LiSbF6 (No. 225)
functional: DFT-PBEsol
mean electron effective mass: 1.02 electron masses

C13H10N4O5 (No. 5), at 1.5 gigapascals
functional: DFT (LDA)
remark: doubtful
mean electron effective mass: 3.06 electron masses